First-principles data

We ran r2SCAN+SOC on a (010)-oriented surface of Ba-Pt-Zn compound BaPtZn3 in #36 (t_film = 12.0 Å) (remark: doubtful: it includes the strain energy of another functional's geometry) and found that its surface energy γ is 0.62 J/m2.
When NiTeO in #129 is calculated with r2SCAN+SOC, the density of electronic states g(E) within roughly 0.4 eV on either side of the Fermi level is 0.732 states/eV per atom.
When a (010)-oriented surface of Ni-Ga-Al compound Ni6GaAl5 in #65 (t_film = 18.3 Å) is calculated with LDA, the calculated band gap Eg is 0.00 eV.
We ran HSEsol on a Mg(V)⁰ center in Mg-V-Ru compound MgVRu2 in #123 (cell size N_atoms = 32) and found that its density of electronic states g(E) within roughly 0.4 eV on either side of the Fermi level is 0.593 states/eV per atom.
When a Mn(Rh) center in potassium rhodium selenide KRhSe2 in #160 (with 25% manganese) is calculated with PBEsol+DMFT, the maximum long-time d-shell magnetic moment in the paramagnetic phase is 4.284 Bohr magnetons and the largest instantaneous d-shell magnetic moment is 4.378 Bohr magnetons.
We ran PBEsol on As substituting for Si (5-fold site) in Y2NbIr4Si3 in P-4m2 (1 in 12) and found that its density of electronic states g(E) within roughly 0.4 eV on either side of the Fermi level is 0.573 states/eV per atom.
When the Zr-Cr-Zn compound Zr2CrZn in #123 is calculated with r2SCAN+rVV10, the density of electronic states g(E) within roughly 0.4 eV on either side of the Fermi level is 1.080 states/eV per atom.
We ran MS-PBEl on an In(i)⁰ center in Ca-Ag-In compound Ca2AgIn5 in #139 (relative to the pure elements, supercell of 32 atoms) (remark: doubtful: it includes the strain energy of another functional's geometry) and found that its E_form is -0.65 eV.
When a Mg(K) center in CdKN3O6 in #146 (sublattice concentration 1/4) is calculated with DD-RSH-CAM, the calculated largest eigenvalue gap in the neighborhood of the Fermi level is 4.044 eV, the calculated highest occupied to lowest unoccupied eigenvalue gap is 1.792 eV, the total magnetization of the cell is 1 Bohr magnetons and the largest atomic spin magnetic moment is 0.135 Bohr magnetons.
When Bi2S3O12 in #15 is calculated with GW (G0W0@r2SCAN), the calculated largest eigenvalue gap in the neighborhood of the Fermi level is 6.838 eV and the calculated highest occupied to lowest unoccupied eigenvalue gap is 6.838 eV.
When an Ag(Pt) center (site 3 of 4) in Mg-Ru-Pt compound Mg2RuPt9 in #123 (sublattice concentration 1/18) is calculated with r2SCAN, the a-axis length is 3.916 Å, the lattice parameter c is 11.85 Å, the mean dopant–neighbour distance over the 12 closest atoms is 2.802 Å and the relative change in volume per atom is 0.638 %.
When a (100)-oriented surface of silver copper aluminum telluride AgCuAl2Te4 in #121 (t_film = 12.1 Å) is calculated with PBEsol, the calculated min. direct gap is 0.457 eV.